We ran r2SCAN+rVV10 on a tetragonal MoO₂(101)/cubic SrTl(111) stack and found that its ideal work of separation (W_sep) is 1.68 J/m² and its shortest interatomic distance across the interface is 2.39 Å.
When a hexagonal ZrTe(101̄0)/cubic MgO(100) stack is calculated with r2SCAN+rVV10, the shortest interatomic distance across the interface is 3.35 Å and the interface dipole is 0.28 eV.
We ran HSE06 + spin-orbit coupling on the Zn₀.₈₇₅Cd₀.₁₂₅Se₀.₀₆₂₅Te₀.₉₃₇₅/In₀.₁₂₅Al₀.₈₇₅As₀.₁₂₅Sb₀.₈₇₅ heterojunction, coherently strained to (110)-oriented CdSe (remark: this method failed a lab check: barrier for electrons) and found that its CBM of In₀.₁₂₅Al₀.₈₇₅As₀.₁₂₅Sb₀.₈₇₅ relative to Zn₀.₈₇₅Cd₀.₁₂₅Se₀.₀₆₂₅Te₀.₉₃₇₅ is 0.094 eV.
We ran r2SCAN+rVV10 with dielectric-dependent hybrid r2SCAN band edges on cubic CdS(110)/tetragonal ZnSnP₂(110) (remark: not checked against measurements) and found that its VBM of CdS relative to ZnSnP₂ is -1.29 eV and its CBM of CdS relative to ZnSnP₂ is -0.47 eV.
We ran r2SCAN+rVV10 on MgF₂(101) (rutile structure) covered by Mo(110) and found that its interfacial spacing d is 2.07 Å.
We ran DFT-r2SCAN on the VNi₂Ga/AlN(0001̄) interface and found that its interface energy per unit area is 2.16 J/m².
We ran r2SCAN+rVV10 with HSE06 band edges on cubic AlAs(110)/orthorhombic SiSe₂(010) and found that its VBM of AlAs relative to SiSe₂ is 0.53 eV and its CBM of AlAs relative to SiSe₂ is -0.14 eV.
When ScPO₄(100) (zircon structure) covered by Rh(111) is calculated with r2SCAN+rVV10, the interfacial spacing d is 2.05 Å.
When a tetragonal Cu₂ZnGeS₄(110)/cubic AlSb(110) stack is calculated with r2SCAN+rVV10, the ideal work of separation (W_sep) is 0.87 J/m², the shortest interatomic distance across the interface is 2.31 Å and the interface dipole is 0.43 eV.
We ran r2SCAN+rVV10 on P-6m2 WC(10-10) on P43212 Cu2S(101) (remark: this method failed a lab check: work of separation) and found that its ideal work of separation (W_sep) is 1.79 J/m².
When O impurity on the As site at the Au(001)/GaAs(001) interface (areal density 1.56 × 10¹⁴ cm⁻²) is calculated with DFT-HSE06 (remark: a coarse k-mesh; an idealized interface; the same calculation in r2SCAN failed its lab check on Si and Ge), the electron Schottky barrier height shift, doped minus undoped is -0.28 eV.
When substitutional Pt on the Ti site at the TiN(001)/InP(001) interface (areal density 1.43 × 10¹⁴ cm⁻²) is calculated with DFT-HSE06 (remark: the contact is strongly strained; an idealized interface; the same calculation in r2SCAN failed its lab check on Si and Ge), the E_seg (relative to bulk TiN) is -4.49 eV.